According to isotropic Eliashberg theory in r2SCAN, ScZr3 (space group Pm-3m) has an isotropic Eliashberg T_c (r2SCAN) of 14.6 K.